Compound	Space group	Case	Functional	Remark	Result
the gas-phase dissociation SbH(tBu)2 → SbH(tBu) + tBu	-	-	CCSD(T)//ωB97X-D3(BJ)	not checked against measurements	bond dissociation energy (BDE) at 0 K 2.08 eV
gaseous Ga(NCO)	-	name: (isocyanato)gallium	binary-encounter-Bethe (BEB) theory on G0W0 levels//ωB97X-D3(BJ)	not checked against measurements	total EI cross section (12 eV) 0.413 Å²; total EI cross section (15 eV) 1.27 Å²; total EI cross section (20 eV) 2.89 Å²; total EI cross section (30 eV) 5.20 Å²; total EI cross section (50 eV) 7.34 Å²; total EI cross section (70 eV) 7.97 Å²
Mg on Ga's site near the interface of Al2O3 on GaN(0001)	-	6.2 Å into the GaN from interface 1, the Ga face, (0001), of GaN against Al2O3	TASK	one site in one model; shallow levels aren't counted	defect charge q stable over the whole GaN bandgap -1 e
alpha-quartz silica	P3221	substitutional gold impurity at the silicon site (Au_Si), lowest-energy configuration for each charge state	HSE06	depends on the cell's size; not checked against measurements	pressure coefficient of ε(+1/0) − E_V 75 meV/GPa; pressure coefficient of the energy separation from the (+1/0) level up to the CBM 30 meV/GPa
the aqueous cleavage of the Si-Si bond of SiF3-SiH3 (a cluster model of silicon) by HF2⁻ with NH4⁺	-	3 further explicit waters, etchant at 1 mol/L, its parts already together, associative path	LC-ωPBE-D3(BJ)/SMD//B3LYP-D4	this method missed its lab check; the change with temperature is unreliable	log10 of the pseudo-first-order Eyring rate constant per bond in s⁻¹ at 80 °C and 1 mol/L preassociated etchant 1.0
cyclo[CH(SiI)CHCHCHCH](ads) → Cp(ads) + SiI(ads) on NiSi(010) with Ni/Si termination (b < a < c setting)	-	-	optB88-vdW//rev-vdW-DF2	not checked against measurements	energy of reaction with all species adsorbed separately -0.21 eV
cubic BN (F-43m) containing 1.3×10²¹ cm⁻³ substitutional S on N sites (1.56% site fraction)	-	regularly spaced neutral dopants, constrained to the pristine r2SCAN cell, no SO coupling	r2SCAN	not checked against measurements	band velocity at the Fermi surface normalized to the undoped band's (corrected for the dopant array's band folding) 0.97; spectral weight of the band crossing E_F after unfolding 97 %; projection of the band onto S atoms at the Fermi surface 5.3 %; projected weight of the undoped band on the atom to be replaced, at the Fermi surface 0.6 %
Cu(111) with a quarter monolayer of C	-	-	PBEsol	the added element's arrangement is assumed	electron work function 5.71 eV
In-Ga-Zn oxide (amorphous, 10:1:1 metal atomic ratio)	-	O atom (bonded to 3 In; 3.09 Å from the defect) at an O vacancy with one H 2.6 Å away (charge -1; as H on metal; the missing O was bonded to 3 In; the metals nearest to the vacant site are In at 1.9 Å, In at 2.2 Å, In at 2.3 Å, In at 2.9 Å and Zn at 3.2 Å)	LAK on r2SCAN geometries	such values missed their lab check; a learned potential made the glass; it may ionize in a larger cell; metals trap two of the electrons, and in HSE06 such forms are almost never as stable as charge +1	C_Q(¹⁷O) 2.09 MHz
periclase (magnesium oxide)	-	substitutional cobalt impurity at the magnesium site (Co_Mg), charge 0, spin 3/2, about D2h symmetry, nucleus: Co with 6 O at 2.12 to 2.13 Å, part of the defect and with the most spin	r2SCAN on HSE06 geometries	transition-metal guests' couplings missed their lab check; the orbital term is left out, and may be large; in a test radical the isotropic part was over 25% off the all-electron value	isotropic hyperfine coupling constant of ⁵⁹Co -146 MHz; anisotropic ⁵⁹Co hyperfine parameter b (A∥ = a + 2b) -30.9 MHz
interstitial H atom near the interface of a SiO2 layer on Si(110)	-	3.0 Å deep in the amorphous SiO2 measured from interface #2, number of bonds: 1 to O for charge +1 e, 1 to Si for charge -1 e	TASK	one site in one model; shallow levels aren't counted; its depth differs with its charge	equilibrium charge state at E_F = E_VBM of Si 1 e; thermodynamically stable charge state for E_F at the Si CBM -1 e
borophosphosilicate glass with three B and two P to 14 Si (modelled as Si28B6P4O75)	-	reaction B-O + HBr → B-Br + H-O of one molecule with one B-O bond, mean over 3 typical bonds	rev-vdW-DF2 on r2SCAN+rVV10 geometries	barely checked against measurements; the glass is a bond-switching model; probably about 0.2 eV too low, to judge by coupled cluster on molecules; at some sites the attacked bond doesn't fully break; at some sites a higher saddle may lie on the way	transition-state energy relative to the gas-phase molecule and pristine glass 1.49 eV; activation energy E_a from the lowest-energy pre-reaction state at the bond 1.38 eV
reaction Ru(EtCp)(dmpd)* → Ru(dmpd)* + (EtCp)* on Ru(10-15) precovered with 5.9 O per nm²	-	1.69 nm² cell, dmpd: 2,4-dimethylpentadienyl	rev-vdW-DF2	the barrier may be far too high, as the path may not begin at the reactant's lowest pose; the layer rearranges into a higher form than its reference, and a lower one may exist; the search may have missed a lower arrangement of the layer	d_TS(Ru-C), breaking bond 2.81 Å; abs(ν_imag) at the TS, rigid slab 80 cm-1; net Bader charge of the adsorbate at the transition state -0.06 e; zero-point vibrational energy correction to the forward reaction barrier -0.11 eV
zircon-type hafnium silicate	-	vacancy–aluminum complex (V_O–Al_Si), charge +1, atom: Hf with 7 O at 2.00 to 2.26 Å, 2.3 Å from the defect	PBEsol ΔSCF on r2SCAN geometries	such values missed their lab check, which had only other elements; the frozen core may make Hf's shifts 10 to 20% too large	Hf 4f binding energy shift with respect to the pristine bulk 0.58 eV
a single Ge adatom on bare AlN(10-10)	-	-	transition-state theory on HSE06//r2SCAN+rVV10 with r2SCAN+rVV10's prefactor	the same calculation in r2SCAN+rVV10 missed its lab check on barriers; assumes that the spin changes freely along the path	surface-diffusion hop rate per path, second-lowest-barrier direction, 25 °C 3.7e-15 s⁻¹; surface-diffusion hop rate per path, second-lowest-barrier direction, 100 °C 1.2e-09 s⁻¹; surface-diffusion hop rate per path, second-lowest-barrier direction, 250 °C 0.0023 s⁻¹; surface-diffusion hop rate per path, second-lowest-barrier direction, 400 °C 7.1 s⁻¹
gallium in place of an titanium atom in amorphous Ti38B25N37	-	mean value over the sites sampled	RPBE on r2SCAN geometries	not checked against measurements; a learned potential made the glass; sites were chosen for an easy hop of the host's atom	dopant–vacancy pair binding energy, adjacent Ti vacancy, positive if attractive 0.05 eV